DFT results

compound	symmetry	case	theory	remark	result	experimental value
monoclinic Pd2Se2TeS	No. 4	-	revTPSS	-	calculated energy gap 0.88 eV	-
tetragonal CoSn2	No. 140	(101) face, d_slab = 6.2 Å	DFT-PBE	-	E_surf 0.73 J/m^2	-
Hf5ZrAlGaN2	Cm	-	DFT-PBE	doubtful: it includes the strain energy of another functional's geometry	formation energy from the elements -0.97 eV atom⁻¹	-
LuTlPI	-	S substituting for I in a sheet, 25% S	TPSS	doubtful	work function Φ 5.33 eV	-
trigonal InGaNAs	No. 156	(11-20) face, d_slab = 5.7 Å	DFT-PBE	-	E_surf 0.56 J/m^2	-
Sc2Pt	Pnma	(001) surface, 4.1 Å film	DFT-PBEsol	-	work function Φ 1.99 eV	-
RuCoAl2	P4/mmm	(110) surface, 4.1 Å film	PW91	-	average DOS within approximately ±0.2 eV of the Fermi level 1.388 states/eV per atom	-
cubic PbGe	No. 216	bismuth-for-lead substitution (Bi_{Pb}), 25% Bi substitution	DFT (r2SCAN)	-	unit-cell parameter a 6.408 angstrom; mean dopant–neighbour distance over the 4 closest atoms 2.808 angstrom; volumetric strain based on volume per atom 3.005 %	-
MgCo6Si6	P6/mmm	-	DFT (LDA)	-	average DOS within approximately ±0.4 eV of the Fermi level 0.482 states/eV per atom	-
VSe2	P-3m1	neutral Cu interstitial, 24-atom cell	PBE+D3(BJ)	-	average DOS within approximately ±0.4 eV of the Fermi level 0.647 states/eV per atom; total spin moment per cell 0.003 μB; maximum local spin moment 0.496 μB	-
orthorhombic CuInSSe	No. 25	neutral selenium vacancy (V_{Se}), 32 atoms per supercell, pure elements as reference	DFT-PBEsol	-	energy of formation 1.77 eV	-
Mo2C	P-3m1	(11-20) surface, 4.6 Å film	PET-MAD-S 1.6 (machine-learned potential)	-	E_surf 3.08 J/m^2	-
CuAl3	C2/m	(010) surface, 4.2 Å film	DFT-PBE	-	work function Φ 4.17 eV	-
monoclinic InAl6	No. 12	-	PET-OMAD-S (machine-learned potential)	-	formation energy from the elements 0.08 eV atom⁻¹	-
Cu2Al3	C2/m	(010) surface, 8.7 Å film	PBE+D3(BJ)	-	work function Φ 4.18 eV	-
rhombohedral Cr2S3	No. 148	neutral chromium vacancy (V_{Cr}) (site 2 of 3), 30 atoms per supercell	DFT-PBE	doubtful: the moment doesn't fit the electron count, so bands are partly filled on this k-mesh	total spin moment per cell 1.501 μB; maximum local spin moment 2.842 μB	-
P	-	nanosheet	DFT (LDA)	-	electron affinity χ 4.61 eV	-
rhombohedral FeCo6	No. 166	-	MACE-MPA-0 (machine-learned potential)	-	formation energy from the elements 0.04 eV atom⁻¹	-
trigonal Mg3Au	No. 165	(0001) face, d_slab = 12.9 Å	DFT-PBE	-	average nearest-neighbor distance 2.776 angstrom; vertical distance between the film's topmost and bottommost nuclei 11.35 angstrom; shortest interatomic distance 2.723 angstrom	-
cubic WSBr	No. 216	niobium-for-tungsten substitution (Nb_{W}), substitution level 1/8	MACE-MPA-0 (machine-learned potential)	-	substitutional energy -1.40 eV	-
beta-NaFeO2-type ZnGeN2	-	(100) face, d_slab = 11.0 Å	DFT-PBE	-	calculated energy gap 1.02 eV	bulk ZnGeN2 (orthorhombic, Pna21): band gap = 3.3 eV (direct)
PbSi5C6	P31m	(10-10) surface, 14.4 Å film	DFT (r2SCAN)	doubtful: it includes the strain energy of another functional's geometry	E_surf 2.50 J/m^2	-
monoclinic InGa4PSb4	No. 8	(010) face, d_slab = 8.6 Å	DFT-PBEsol	-	average nearest-neighbor distance 2.542 angstrom; vertical distance between the film's topmost and bottommost nuclei 7.284 angstrom; shortest interatomic distance 2.317 angstrom	-
rhombohedral KBrF6	No. 148	(11-20) face, d_slab = 3.8 Å	DFT (LDA)	-	electron affinity χ 5.13 eV	-
trigonal ZrV2O6H2	No. 164	nanosheet, thickness of 2 layers	PBE+D3(BJ)	-	cleavage energy E_cl 0.27 J/m^2	-
cubic ZnCd3S4	No. 215	neutral sulfur vacancy (V_{S}), 32 atoms per supercell	DFT (r2SCAN)	-	average outward relaxation of the first-neighbor shell around the defect -0.253 angstrom; largest atomic shift in the host crystal 0.582 angstrom	-
In5AlN6	P3m1	neutral In vacancy (site 1 of 5), 36-atom cell, from the pure elements	DFT-PBE	doubtful	energy of formation 6.00 eV	-
monoclinic In4GaAs5	No. 8	neutral arsenic vacancy (V_{As}) (site 2 of 5), 30 atoms per supercell	DFT-PBEsol	-	average outward relaxation of the first-neighbor shell around the defect -0.354 angstrom; largest atomic shift in the host crystal 0.451 angstrom	-
rhombohedral GeTiO3	No. 148	nanosheet, thickness of 2 layers	DFT (r2SCAN)	doubtful: the cells may differ in a second way, such as a distortion that only some of them made, so their differences needn't come from the stated change	electron affinity χ 4.18 eV	-
tetragonal Ta2Si	No. 140	-	PW91	-	calculated energy gap 0.00 eV	band gap = 0 eV (metallic, no gap)
rhombohedral Bi4Te5Se	No. 160	-	GFN1-xTB (tight binding)	-	V/N 29.9 Å³ per atom	-
ferroelectric NaNO2	-	-	HSE06@PBE	-	calculated energy gap 4.35 eV	optical gap = 3.14 eV (single crystal, 298 K, approximate, optical absorption edge)